Simulation summary

## NaGaAs (C2/m, No. 12), under biaxial strain of -3% in the (001) plane, other dimensions fixed
r²SCAN results
lowest optical phonon at the zone centre (negative if imaginary): 81.02 cm⁻¹

## Hf2ZrTe4SSe (Cm, No. 8)
r2SCAN+D3(BJ) results
formation energy: -1.23 eV/atom

## AuNiO2 (R-3m, No. 166)
RPA@r2SCAN results
formation energy: -0.62 eV/atom

## LuTaN2O (Pmc21, No. 26)
r2SCAN+rVV10 results
mean electron effective mass: 0.62 m_e

## SnSi2Ge3 (Cm), -2% biaxial strain in the (001) plane
GFN1-xTB (tight binding) results
energy relative to the unstrained cell: 7.468 meV/atom
mean in-plane stress, positive in tension: -2.399 GPa

## Sr2As2O2Te2Se (C2/m, No. 12)
GGA-PBEsol results
volume: 23.2 Å³/atom

## MnP-type NiGe, +3% axial strain along [010] at fixed cross-section
r2SCAN+rVV10 results
density of states within about 0.2 eV of the Fermi level: 0.307 states/eV per atom
uniaxial stress, positive in tension: 6.103 GPa

## Ir7Al (Fm-3m, No. 225)
PET-MAD-S 1.6 (machine-learned potential) results
remark: without LO-TO splitting
highest zone-center phonon frequency: 255 cm-1

## Zn5SSe4 (R3m, No. 160), under biaxial strain of +2.4% in the (11-20) plane, other dimensions fixed
GGA-PBEsol results
remark: doubtful
static dielectric constant: 10.9

## Al2SeS (R3m, No. 160)
rev-vdW-DF2 results
hole mass (harmonic mean over directions): 0.505 m_e
shear modulus (Hill average): 19.50 GPa
Young's modulus (Hill average): 48.64 GPa
elastic constant C11: 100.5 GPa
elastic constant C12: 26.64 GPa

## rock-salt NaF (Fm-3m, No. 225), (111) in-plane biaxial strain of +1.5%
r²SCAN results
computed smallest direct gap: 7.214 eV
measured: unstrained NaF (Fm-3m): band gap = 12.0 eV (298 K, approximate value)

## Ba2MnTeO6 (Fm-3m, No. 225), (001) in-plane biaxial strain of -0.75%
r²SCAN results
remark: not the ground state; without LO-TO splitting
highest zone-center phonon frequency: 664 cm-1

## NaBaSF (P4/nmm, No. 129), [001] axis strained uniaxially by +2.4%
r²SCAN results
lattice constant a: 4.288 Å
lattice constant c: 9.916 Å
density: 3.850 g/cm³
mean distance to the nearest neighbour: 2.710 Å
shortest distance from Ba to its first shell of neighbours: 2.647 Å
longest distance from Ba to its first shell of neighbours: 2.647 Å

## VAgZn2 (P4/mmm, No. 123)
r²SCAN results
phonon-limited resistivity at 300 K: 19.9 μΩ cm

## Al3NPAs (Cm, No. 8)
r²SCAN results
highest zone-centre vibration of the computed cell: 664.5 cm⁻¹

## AuGa4AlSb6 (P3m1)
PET-OMAD-S (machine-learned potential) results
shear modulus (Hill average): 15.32 GPa
Young's modulus (Hill average): 41.73 GPa
elastic constant C11: 78.27 GPa
elastic constant C12: 33.59 GPa
elastic constant C13: 36.48 GPa
elastic constant C33: 85.26 GPa

## Ba2AuAl2 (R-3m)
r²SCAN results
remark: doubtful
density of states within about 0.2 eV of the Fermi level: 0.880 states/eV per atom

## RbMgAsCl6 (P312, No. 149)
r2SCAN+rVV10 results
formation energy: -1.62 eV/atom

## FeIr7 (Fm-3m, No. 225), at a pressure of 10 GPa
r²SCAN results
remark: not the ground state; without LO-TO splitting
highest zone-center phonon frequency: 228 cm-1

## ScBiSb2Se2Te4 (Pm, No. 6), (010) in-plane biaxial strain of +1%
PET-MAD-S 1.6+D3(BJ) (machine-learned potential) results
lowest optical phonon at the zone centre (negative if imaginary): 36.82 cm⁻¹

## GaAl2P3 (I-4m2, No. 119)
GFN1-xTB (tight binding) results
volume: 21.8 Å³/atom

## MgCd2Zn2S5 (Imm2, No. 44)
MACE-MPA-0+D3(BJ) (machine-learned potential) results
formation energy: -0.91 eV/atom

## Cd5Se4Te (R3m)
HSE results
formation energy: -0.72 eV/atom

## RbKSe (P4/nmm, No. 129)
r²SCAN results
volume: 37.3 Å³/atom

## CsRbH4N2 (Pm)
PBEsol+D3(BJ) results
computed band gap: 1.92 eV

## CdSiN2 (I-42d), at 20 GPa
DFT-LDA results
static dielectric constant: 9.6

## Na2TiTeO6 (R3)
HSE results
computed band gap: 4.48 eV

## GeS2 (Fdd2, No. 43), +4.5% shear, axes [001] and [010]
PET-OMAD-S (machine-learned potential) results
energy relative to the unstrained cell: 1.030 meV/atom
shear stress: 0.257 GPa

## MgZnO2 (P63mc), at 3 GPa
PBEsol on HSE06 bands + spin-orbit coupling results
electron mobility at 300 K (mean over directions): 231.3 cm²/(V s)
electron mobility at 300 K (in the basal plane): 251.4 cm²/(V s)
electron mobility at 300 K (along c): 190.9 cm²/(V s)

## Na2PbHgCl6 (R3, No. 146), [1-100] axis strained uniaxially by +0.75%
HSE results
computed smallest direct gap: 3.763 eV

## Fe6SiGe2 (P-62m, No. 189)
PBEsol+SOC results
density of states within about 0.2 eV of the Fermi level: 0.664 states/eV per atom
largest spin moment on one atom: 2.250 μB
largest orbital moment on one atom, in size: 0.058 μB

## Nb2Ag (P4/nmm, No. 129)
GGA-PBEsol results
lowest optical phonon at the zone centre (negative if imaginary): 74.33 cm⁻¹
resistivity from phonons at 300 K (in the basal plane): 30.99 μΩ cm
resistivity from phonons at 300 K (along c): 27.72 μΩ cm
electron-phonon coupling constant λ: 0.628
electrons' mean free path at 300 K: 4.849 nm